| compound | space group | system | functional | remark | width-normalized ballistic conductance at ΔE_F = -0.2 eV [G₀/nm] | width-normalized ballistic conductance at ΔE_F = -0.1 eV [G₀/nm] | width-normalized ballistic conductance at ΔE_F = +0.1 eV [G₀/nm] | width-normalized ballistic conductance at ΔE_F = +0.2 eV [G₀/nm] |
|---|---|---|---|---|---|---|---|---|
| CuAl₂ (copper dialuminide) | #140 | free-standing (100) slab, 0.8 nm thick,, 8 atomic planes, both surfaces truncated at the Al plane 1.09 Å above the next Al plane, ordered array of 3.5 N adatoms per nm² on the upper surface, current in the [010] direction at 300 K | DFT-r2SCAN | not checked against measurements; partly reconstructed from the ideal cut | 5.01 | 5.62 | 5.23 | 4.77 |